Relaxed structures from a DFT study of the reaction SiH(NMe2)3 → SiH(NMe2)2* + NMe2* (dissociative adsorption) on bare Ge(100), with buckled dimers (p(2×2))

They can include metastable forms and reference structures, such as a clean host or a free molecule. Learned potentials proposed many of the starting structures, and made any amorphous part.

A slab (C6Ge56H35N3Si), relaxed in r2SCAN+rVV10 with the first 32 atoms held:
101
Lattice="11.3135 0 0 0 11.3135 0 0 0 27.5" pbc="T T F"
H 3.683 0.842 6.007
H 9.322 0.855 6
H 4.815 1.974 6.007
H 10.459 1.992 6
H 0.855 3.665 6
H 6.498 3.683 6.007
H 1.992 4.802 6
H 7.63 4.815 6.007
H 3.665 6.511 6
H 9.34 6.498 6.007
H 4.802 7.649 6
H 10.472 7.63 6.007
H 0.842 9.34 6.007
H 6.511 9.322 6
H 1.974 10.472 6.007
H 7.649 10.459 6
Ge 2.828 0 6.938
Ge 8.485 0 6.938
Ge 0 2.828 6.938
Ge 5.657 2.828 6.938
Ge 2.828 5.657 6.938
Ge 8.485 5.657 6.938
Ge 0 8.485 6.938
Ge 5.657 8.485 6.938
Ge 1.414 1.414 8.352
Ge 7.071 1.414 8.352
Ge 4.243 4.243 8.352
Ge 9.899 4.243 8.352
Ge 1.414 7.071 8.352
Ge 7.071 7.071 8.352
Ge 4.243 9.899 8.352
Ge 9.899 9.899 8.352
Ge 11.296 0.033 9.758
Ge 8.531 2.787 9.765
Ge 2.795 2.851 9.764
Ge 0.01 5.64 9.761
Ge 5.657 5.66 9.76
Ge 2.857 8.456 9.754
Ge 8.438 8.522 9.754
Ge 5.673 11.3 9.761
Ge 4.225 1.408 11.099
Ge 7.103 4.228 11.097
Ge 9.868 7.084 11.069
Ge 1.423 9.902 11.067
Ge 4.259 7.058 11.234
Ge 9.919 1.415 11.287
Ge 1.382 4.226 11.257
Ge 7.071 9.932 11.266
Ge 11.224 8.573 12.397
Ge 2.787 0.019 12.486
Ge 5.657 2.824 12.465
Ge 8.508 5.644 12.489
Ge 2.846 5.628 12.664
Ge 5.678 8.459 12.69
Ge 8.523 11.292 12.746
Ge 0.029 2.813 12.783
Ge 1.291 7.161 13.826
Ge 7.128 1.568 14.047
Ge 4.175 9.91 14.041
Ge 1.489 1.298 14.116
Ge 4.228 4.091 14.064
Ge 9.771 4.254 14.094
Ge 7.251 7.123 14.06
Ge 9.998 9.838 14.102
Ge 4.974 0.756 14.845
Ge 6.375 4.982 14.829
Ge 2.033 9.152 15.042
Ge 10.64 6.386 15.058
Ge 3.245 2.351 15.611
Ge 8.036 3.282 15.648
Ge 8.897 8.169 15.642
Ge 0.347 10.967 15.635
H 3.334 6.497 15.856
H 1.897 5.037 15.989
H 4.494 7.733 16.331
H 0.599 3.975 16.528
C 3.618 7.171 16.662
C 1.196 4.848 16.799
N 2.522 8.127 16.948
N 0.291 6.009 16.978
H 3.849 9.72 17.306
H 9.931 4.8 17.416
H 11.269 8.587 17.394
H 3.893 6.591 17.548
H 1.747 4.618 17.716
Si 0.958 7.551 17.659
C 3.035 9.213 17.831
C 10.491 5.609 17.89
H 9.815 6.454 18.04
H 2.243 9.939 18.022
H 3.402 8.808 18.776
H 10.884 5.268 18.851
H 2.729 6.05 19.325
N 1.125 7.417 19.346
H 10.859 8.754 19.697
C 2.045 6.528 20.027
C 0.203 8.083 20.249
H 1.512 5.732 20.565
H 2.648 7.076 20.761
H 10.892 7.358 20.789
H 0.75 8.676 20.992

A slab (C6Ge56H35N3Si), relaxed in r2SCAN+rVV10 with the first 32 atoms held:
101
Lattice="11.3135 0 0 0 11.3135 0 0 0 27.5" pbc="T T F"
H 3.683 0.842 6.007
H 9.322 0.855 6
H 4.815 1.974 6.007
H 10.459 1.992 6
H 0.855 3.665 6
H 6.498 3.683 6.007
H 1.992 4.802 6
H 7.63 4.815 6.007
H 3.665 6.511 6
H 9.34 6.498 6.007
H 4.802 7.649 6
H 10.472 7.63 6.007
H 0.842 9.34 6.007
H 6.511 9.322 6
H 1.974 10.472 6.007
H 7.649 10.459 6
Ge 2.828 0 6.938
Ge 8.485 0 6.938
Ge 0 2.828 6.938
Ge 5.657 2.828 6.938
Ge 2.828 5.657 6.938
Ge 8.485 5.657 6.938
Ge 0 8.485 6.938
Ge 5.657 8.485 6.938
Ge 1.414 1.414 8.352
Ge 7.071 1.414 8.352
Ge 4.243 4.243 8.352
Ge 9.899 4.243 8.352
Ge 1.414 7.071 8.352
Ge 7.071 7.071 8.352
Ge 4.243 9.899 8.352
Ge 9.899 9.899 8.352
Ge 11.307 0.009 9.762
Ge 8.529 2.783 9.763
Ge 2.778 2.882 9.756
Ge 0.008 5.651 9.761
Ge 5.644 5.661 9.76
Ge 2.866 8.441 9.762
Ge 8.449 8.526 9.755
Ge 5.667 11.306 9.757
Ge 4.221 1.448 11.063
Ge 7.098 4.228 11.082
Ge 9.888 7.103 11.083
Ge 1.423 9.869 11.089
Ge 7.058 9.916 11.249
Ge 9.929 1.398 11.268
Ge 1.387 4.267 11.27
Ge 4.25 7.036 11.261
Ge 2.829 0.012 12.435
Ge 5.658 2.827 12.462
Ge 8.503 5.654 12.45
Ge 0.02 8.464 12.494
Ge 11.304 2.848 12.74
Ge 2.811 5.655 12.747
Ge 5.671 8.463 12.685
Ge 8.51 11.289 12.71
Ge 1.558 1.425 14.042
Ge 7.131 1.552 14.027
Ge 9.749 4.29 14.048
Ge 7.216 7.07 14.025
Ge 4.115 9.867 13.985
Ge 4.193 4.065 14.069
Ge 1.411 7.216 14.089
Ge 9.853 9.708 14.079
Ge 5.013 0.656 14.794
Ge 6.335 4.939 14.815
Ge 0.69 10.595 14.805
Ge 10.702 6.287 15.206
Ge 3.314 2.293 15.635
Ge 8.037 3.269 15.605
Ge 2.428 8.966 15.59
Ge 8.837 8.046 15.684
H 1.195 4.074 16.108
H 10.846 3.551 16.46
C 0.394 4.096 16.847
H 2.49 6.105 16.787
N 0.003 5.51 17.126
H 10.675 8.245 17.475
H 9.328 4.957 17.588
H 0.741 3.61 17.763
H 0.435 9.605 17.792
H 3.564 4.364 17.949
Si 1.507 6.253 17.882
C 10.158 5.49 18.057
C 0.038 8.672 18.215
H 9.842 6.502 18.296
N 1.111 7.764 18.554
H 2.521 9.293 18.892
C 3.192 4.338 18.973
H 10.434 4.963 18.976
H 10.763 8.928 19.105
H 2.857 3.312 19.174
N 2.12 5.299 19.154
C 2.104 8.414 19.399
H 2.922 7.733 19.632
H 4.026 4.558 19.651
H 1.648 8.742 20.341
C 1.61 5.335 20.509
H 0.834 6.095 20.604
H 1.187 4.366 20.805
H 2.411 5.575 21.221

A slab (C6Ge56H35N3Si), relaxed in r2SCAN+rVV10 with the first 32 atoms held:
101
Lattice="11.3135 0 0 0 11.3135 0 0 0 27.5" pbc="T T F"
H 3.683 0.842 6.007
H 9.322 0.855 6
H 4.815 1.974 6.007
H 10.459 1.992 6
H 0.855 3.665 6
H 6.498 3.683 6.007
H 1.992 4.802 6
H 7.63 4.815 6.007
H 3.665 6.511 6
H 9.34 6.498 6.007
H 4.802 7.649 6
H 10.472 7.63 6.007
H 0.842 9.34 6.007
H 6.511 9.322 6
H 1.974 10.472 6.007
H 7.649 10.459 6
Ge 2.828 0 6.938
Ge 8.485 0 6.938
Ge 0 2.828 6.938
Ge 5.657 2.828 6.938
Ge 2.828 5.657 6.938
Ge 8.485 5.657 6.938
Ge 0 8.485 6.938
Ge 5.657 8.485 6.938
Ge 1.414 1.414 8.352
Ge 7.071 1.414 8.352
Ge 4.243 4.243 8.352
Ge 9.899 4.243 8.352
Ge 1.414 7.071 8.352
Ge 7.071 7.071 8.352
Ge 4.243 9.899 8.352
Ge 9.899 9.899 8.352
Ge 11.306 0.008 9.76
Ge 8.528 2.786 9.76
Ge 2.783 2.874 9.761
Ge 0.011 5.65 9.756
Ge 5.65 5.664 9.761
Ge 2.875 8.439 9.76
Ge 8.44 8.53 9.761
Ge 5.663 11.303 9.756
Ge 4.224 1.436 11.076
Ge 7.097 4.223 11.086
Ge 9.883 7.093 11.075
Ge 1.44 9.879 11.079
Ge 9.92 1.392 11.261
Ge 1.389 4.268 11.262
Ge 4.265 7.048 11.265
Ge 7.043 9.921 11.261
Ge 2.825 0.008 12.466
Ge 5.642 2.835 12.459
Ge 8.485 5.679 12.461
Ge 11.312 8.491 12.463
Ge 8.47 0.009 12.714
Ge 11.301 2.84 12.718
Ge 2.827 5.657 12.723
Ge 5.654 8.486 12.725
Ge 4.22 4.077 14.034
Ge 7.231 7.089 14.034
Ge 9.849 9.75 14.048
Ge 1.56 1.462 14.054
Ge 7.09 1.578 14.052
Ge 9.722 4.209 14.059
Ge 1.435 7.222 14.056
Ge 4.08 9.871 14.059
Ge 4.957 0.696 14.828
Ge 10.611 6.34 14.827
Ge 0.665 10.642 14.817
Ge 6.281 5.029 14.986
Ge 8.93 8.027 15.648
Ge 2.341 8.959 15.645
Ge 3.281 2.386 15.654
Ge 8.028 3.265 15.682
H 3.399 5.747 16.498
H 5.696 5.685 16.55
H 5.199 8.012 16.508
H 6.49 9.122 16.981
C 5.691 8.477 17.367
H 2.337 4.776 17.519
C 3.024 5.63 17.517
H 2.459 6.537 17.771
H 4.947 9.108 17.871
Si 5.727 5.853 18.117
N 6.233 7.468 18.259
H 8.786 4.286 18.426
N 4.118 5.4 18.445
H 8.488 6.027 18.477
H 7.045 2.739 18.703
N 6.812 4.821 18.9
C 8.244 5.077 18.954
H 7.86 8.549 19.045
H 5.411 3.272 19.125
C 6.47 3.463 19.292
C 6.951 8.037 19.383
C 3.664 5.271 19.82
H 3.012 4.396 19.926
H 6.326 8.77 19.909
H 8.601 5.104 19.991
H 3.097 6.155 20.142
H 7.233 7.263 20.096
H 6.696 3.297 20.353
H 4.511 5.145 20.497

A slab (C6Ge56H35N3Si), relaxed in r2SCAN+rVV10 with the first 32 atoms held:
101
Lattice="11.3135 0 0 0 11.3135 0 0 0 27.5" pbc="T T F"
H 3.683 0.842 6.007
H 9.322 0.855 6
H 4.815 1.974 6.007
H 10.459 1.992 6
H 0.855 3.665 6
H 6.498 3.683 6.007
H 1.992 4.802 6
H 7.63 4.815 6.007
H 3.665 6.511 6
H 9.34 6.498 6.007
H 4.802 7.648 6
H 10.472 7.63 6.007
H 0.842 9.34 6.007
H 6.511 9.322 6
H 1.974 10.472 6.007
H 7.648 10.459 6
Ge 2.828 0 6.938
Ge 8.485 0 6.938
Ge 0 2.828 6.938
Ge 5.657 2.828 6.938
Ge 2.828 5.657 6.938
Ge 8.485 5.657 6.938
Ge 0 8.485 6.938
Ge 5.657 8.485 6.938
Ge 1.414 1.414 8.352
Ge 7.071 1.414 8.352
Ge 4.243 4.243 8.352
Ge 9.899 4.243 8.352
Ge 1.414 7.071 8.352
Ge 7.071 7.071 8.352
Ge 4.243 9.899 8.352
Ge 9.899 9.899 8.352
Ge 11.308 0.011 9.758
Ge 8.529 2.787 9.763
Ge 2.775 2.88 9.754
Ge 0.006 5.649 9.761
Ge 5.649 5.663 9.761
Ge 2.874 8.441 9.763
Ge 8.444 8.523 9.755
Ge 5.667 11.302 9.757
Ge 4.211 1.437 11.058
Ge 7.1 4.231 11.09
Ge 9.871 7.087 11.083
Ge 1.427 9.873 11.079
Ge 9.929 1.398 11.262
Ge 1.391 4.27 11.268
Ge 4.265 7.043 11.266
Ge 7.055 9.912 11.252
Ge 5.644 2.823 12.441
Ge 2.83 0.002 12.452
Ge 8.506 5.639 12.488
Ge 0.007 8.469 12.454
Ge -0.001 2.838 12.735
Ge 2.819 5.665 12.733
Ge 5.684 8.462 12.715
Ge 8.507 11.291 12.7
Ge 7.097 1.538 14
Ge 4.224 4.088 14.047
Ge 1.391 7.228 14.037
Ge 9.891 9.733 14.044
Ge 4.106 9.855 14.02
Ge 1.584 1.456 14.056
Ge 9.755 4.241 14.071
Ge 7.263 7.11 14.081
Ge 4.984 0.661 14.815
Ge 6.368 4.962 14.809
Ge 0.709 10.629 14.809
Ge 10.728 6.241 15.175
Ge 8.008 3.23 15.592
Ge 2.391 8.947 15.599
Ge 3.319 2.355 15.654
Ge 8.945 8.083 15.701
H 1.96 4.974 16.043
H 0.158 3.49 16.571
C 1.679 5.532 16.939
H 2.067 6.548 16.861
N 0.193 5.543 17.064
H 8.686 5.587 17.253
H 10.02 4.047 17.414
C 11.099 4.146 17.361
H 0.099 8.038 17.711
H 2.119 5.039 17.81
H 7.623 6.623 18.188
H 0.229 3.829 18.31
C 8.423 5.876 18.269
Si 11.113 6.753 18.381
H 8.021 4.99 18.777
H 2.099 8.218 18.94
N 9.562 6.411 18.99
H 3.014 6.831 19.545
N 0.908 6.649 19.669
C 2.12 7.447 19.711
H 8.427 7.781 20.132
C 9.159 6.976 20.271
H 1.712 4.897 20.544
H 11.257 5.045 20.612
C 0.879 5.603 20.672
H 2.227 7.936 20.687
H 10.019 7.38 20.803
H 8.696 6.205 20.898
H 0.959 6.027 21.68

A slab (C6Ge56H35N3Si), relaxed in r2SCAN+rVV10 with the first 32 atoms held:
101
Lattice="11.3135 0 0 0 11.3135 0 0 0 27.5" pbc="T T F"
H 3.683 0.842 6.007
H 9.322 0.855 6
H 4.815 1.974 6.007
H 10.459 1.992 6
H 0.855 3.665 6
H 6.498 3.683 6.007
H 1.992 4.802 6
H 7.63 4.815 6.007
H 3.665 6.511 6
H 9.34 6.498 6.007
H 4.802 7.649 6
H 10.472 7.63 6.007
H 0.842 9.34 6.007
H 6.511 9.322 6
H 1.974 10.472 6.007
H 7.649 10.459 6
Ge 2.828 0 6.938
Ge 8.485 0 6.938
Ge 0 2.828 6.938
Ge 5.657 2.828 6.938
Ge 2.828 5.657 6.938
Ge 8.485 5.657 6.938
Ge 0 8.485 6.938
Ge 5.657 8.485 6.938
Ge 1.414 1.414 8.352
Ge 7.071 1.414 8.352
Ge 4.243 4.243 8.352
Ge 9.899 4.243 8.352
Ge 1.414 7.071 8.352
Ge 7.071 7.071 8.352
Ge 4.243 9.899 8.352
Ge 9.899 9.899 8.352
Ge 11.306 0.011 9.759
Ge 8.526 2.787 9.756
Ge 2.784 2.874 9.765
Ge 0.017 5.64 9.759
Ge 5.64 5.666 9.756
Ge 2.869 8.444 9.756
Ge 8.451 8.521 9.758
Ge 5.66 11.311 9.765
Ge 4.214 1.441 11.1
Ge 7.083 4.222 11.068
Ge 9.89 7.084 11.077
Ge 1.431 9.875 11.079
Ge 7.055 9.917 11.249
Ge 9.931 1.407 11.256
Ge 1.399 4.264 11.278
Ge 4.245 7.04 11.258
Ge 8.508 5.619 12.428
Ge 5.668 2.832 12.482
Ge 0.052 8.439 12.451
Ge 2.823 11.301 12.481
Ge 8.486 0.013 12.693
Ge 11.305 2.84 12.739
Ge 5.641 8.489 12.687
Ge 2.814 5.672 12.752
Ge 9.739 4.258 14.04
Ge 7.167 7.029 13.958
Ge 9.953 9.798 13.962
Ge 1.57 1.452 14.078
Ge 7.127 1.569 14.064
Ge 4.204 4.087 14.077
Ge 1.394 7.206 14.098
Ge 4.104 9.861 14.064
Ge 4.998 0.676 14.833
Ge 6.355 4.916 14.87
Ge 0.753 10.613 14.874
Ge 10.759 6.151 15.238
Ge 9.019 7.955 15.292
Ge 3.303 2.356 15.675
Ge 8.091 3.263 15.669
Ge 2.422 8.892 15.678
H 7.019 9.975 16.426
H 0.189 3.66 16.494
H 8.671 0.383 16.783
H 1.562 4.642 17.048
N 10.974 5.626 17.013
Si 7.958 9.044 17.135
C 0.486 4.446 17.194
H 10.333 0.13 17.344
H 6.363 6.02 17.439
H 8.139 6.165 17.378
C 9.274 0.093 17.646
H 10.695 7.554 17.781
C 7.25 6.447 17.946
H 1.049 6.971 17.932
C 11.303 6.666 17.967
N 7.15 7.877 18.089
N 8.888 10.095 18.121
H 0.357 4.053 18.21
H 9.128 0.85 18.426
H 5.09 7.961 18.567
H 7.318 5.959 18.926
H 11.089 6.319 18.986
C 6.06 8.302 18.953
H 6.033 9.391 19.022
H 10.71 9.601 19.091
C 9.63 9.659 19.286
H 9.282 8.676 19.604
H 6.185 7.901 19.966
H 9.481 10.362 20.114

A slab (C6Ge56H35N3Si), relaxed in r2SCAN+rVV10 with the first 32 atoms held:
101
Lattice="11.3135 0 0 0 11.3135 0 0 0 27.5" pbc="T T F"
H 3.683 0.842 6.007
H 9.322 0.855 6
H 4.815 1.974 6.007
H 10.459 1.992 6
H 0.855 3.665 6
H 6.498 3.683 6.007
H 1.992 4.802 6
H 7.63 4.815 6.007
H 3.665 6.511 6
H 9.34 6.498 6.007
H 4.802 7.649 6
H 10.472 7.63 6.007
H 0.842 9.34 6.007
H 6.511 9.322 6
H 1.974 10.472 6.007
H 7.649 10.459 6
Ge 2.828 0 6.938
Ge 8.485 0 6.938
Ge 0 2.828 6.938
Ge 5.657 2.828 6.938
Ge 2.828 5.657 6.938
Ge 8.485 5.657 6.938
Ge 0 8.485 6.938
Ge 5.657 8.485 6.938
Ge 1.414 1.414 8.352
Ge 7.071 1.414 8.352
Ge 4.243 4.243 8.352
Ge 9.899 4.243 8.352
Ge 1.414 7.071 8.352
Ge 7.071 7.071 8.352
Ge 4.243 9.899 8.352
Ge 9.899 9.899 8.352
Ge 11.305 0.015 9.758
Ge 8.526 2.788 9.756
Ge 2.781 2.874 9.765
Ge 0.017 5.641 9.759
Ge 5.644 5.664 9.759
Ge 2.869 8.444 9.756
Ge 8.451 8.52 9.758
Ge 5.66 11.31 9.765
Ge 4.216 1.444 11.098
Ge 7.096 4.228 11.078
Ge 9.891 7.084 11.078
Ge 1.436 9.886 11.074
Ge 7.057 9.916 11.247
Ge 9.93 1.411 11.257
Ge 1.391 4.257 11.278
Ge 4.245 7.038 11.257
Ge 8.533 5.611 12.446
Ge 0.042 8.462 12.439
Ge 5.669 2.835 12.478
Ge 2.83 11.303 12.483
Ge 8.487 0.013 12.689
Ge 2.81 5.666 12.743
Ge 5.646 8.484 12.686
Ge 11.297 2.841 12.752
Ge 7.173 7.02 13.955
Ge 9.939 9.796 13.971
Ge 1.565 1.445 14.077
Ge 7.108 1.551 14.056
Ge 4.194 4.081 14.075
Ge 9.766 4.271 14.091
Ge 1.395 7.227 14.059
Ge 4.097 9.841 14.063
Ge 4.982 0.658 14.831
Ge 6.348 4.905 14.854
Ge 0.746 10.606 14.875
Ge 10.801 6.218 15.252
Ge 8.993 7.957 15.313
Ge 3.298 2.347 15.673
Ge 8.068 3.248 15.656
Ge 2.415 8.875 15.676
H 1.969 5.473 16.54
H 7.148 10.093 16.571
H 5.804 7.727 16.907
H 0.992 4.057 16.984
N 11.296 5.946 17.032
H 10.165 0.514 17.091
C 1.169 5.125 17.198
Si 8.114 9.147 17.21
H 8.459 0.61 17.557
H 0.113 9.761 17.605
H 6.448 6.295 17.737
C 9.424 0.193 17.843
H 9.949 4.48 17.82
H 9.342 6.146 17.773
C 10.237 5.537 17.936
C 6.172 7.354 17.868
N 9.359 10.062 17.94
H 1.53 5.198 18.231
N 7.282 8.16 18.335
H 10.573 8.367 18.266
C 10.626 9.457 18.299
H 5.338 7.398 18.578
H 9.718 0.635 18.803
H 10.561 5.682 18.975
H 10.936 9.761 19.306
H 8.076 6.796 19.75
C 7.731 7.836 19.671
H 8.548 8.495 19.963
H 6.913 7.969 20.39

A slab (C6Ge56H35N3Si), relaxed in r2SCAN+rVV10 with the first 32 atoms held:
101
Lattice="11.3135 0 0 0 11.3135 0 0 0 27.5" pbc="T T F"
H 3.683 0.842 6.007
H 9.322 0.855 6
H 4.815 1.974 6.007
H 10.459 1.992 6
H 0.855 3.665 6
H 6.498 3.683 6.007
H 1.992 4.802 6
H 7.63 4.815 6.007
H 3.665 6.511 6
H 9.34 6.498 6.007
H 4.802 7.648 6
H 10.472 7.63 6.007
H 0.842 9.34 6.007
H 6.511 9.322 6
H 1.974 10.472 6.007
H 7.648 10.459 6
Ge 2.828 0 6.938
Ge 8.485 0 6.938
Ge 0 2.828 6.938
Ge 5.657 2.828 6.938
Ge 2.828 5.657 6.938
Ge 8.485 5.657 6.938
Ge 0 8.485 6.938
Ge 5.657 8.485 6.938
Ge 1.414 1.414 8.352
Ge 7.071 1.414 8.352
Ge 4.243 4.243 8.352
Ge 9.899 4.243 8.352
Ge 1.414 7.071 8.352
Ge 7.071 7.071 8.352
Ge 4.243 9.899 8.352
Ge 9.899 9.899 8.352
Ge 11.308 0.01 9.76
Ge 8.511 2.802 9.762
Ge 2.788 2.872 9.757
Ge 0.009 5.65 9.759
Ge 5.639 5.667 9.76
Ge 2.874 8.436 9.761
Ge 8.451 8.521 9.756
Ge 5.67 11.301 9.754
Ge 4.233 1.437 11.073
Ge 7.088 4.249 11.097
Ge 9.89 7.097 11.087
Ge 1.43 9.866 11.078
Ge 9.914 1.41 11.244
Ge 7.048 9.907 11.247
Ge 1.404 4.27 11.259
Ge 4.252 7.035 11.274
Ge 2.836 11.309 12.442
Ge 5.631 2.854 12.462
Ge 8.479 5.687 12.465
Ge 0.043 8.456 12.475
Ge 11.308 2.838 12.701
Ge 5.674 8.463 12.711
Ge 8.518 11.285 12.684
Ge 2.797 5.667 12.756
Ge 1.525 1.395 14.015
Ge 7.016 1.449 13.988
Ge 9.865 4.383 13.996
Ge 9.873 9.715 14.033
Ge 4.073 9.81 14.033
Ge 4.176 4.054 14.059
Ge 7.263 7.119 14.057
Ge 1.357 7.181 14.098
Ge 4.878 0.634 14.826
Ge 0.688 10.569 14.833
Ge 6.184 5.12 15.034
Ge 7.969 3.372 15.175
Ge 10.671 6.309 15.307
Ge 3.203 2.317 15.618
Ge 2.384 8.886 15.642
Ge 8.899 8.123 15.686
H 0.492 3.785 16.244
H 1.792 4.904 16.69
C 0.778 4.554 16.967
N 11.112 5.616 16.992
H 6.859 1.259 17.2
N 6.189 5.116 17.156
H 4.81 3.513 17.338
H 4.082 5.124 17.329
H 7.29 6.918 17.375
H 5.528 7.111 17.376
Si 7.654 3.965 17.451
C 4.935 4.54 17.68
C 6.353 6.476 17.71
H 1.081 7.049 17.934
H 0.853 4.077 17.952
H 8.627 4.907 18.049
C 0.085 6.585 18.034
H 10.652 7.382 18.024
C 6.752 1.454 18.269
H 5.687 1.375 18.529
N 7.294 2.76 18.598
H 7.293 0.67 18.809
H 4.95 4.546 18.775
H 6.349 6.435 18.804
H 0.046 6.093 19.015
C 7.286 3.04 20.023
H 7.754 4.005 20.225
H 6.265 3.06 20.428
H 7.843 2.27 20.567
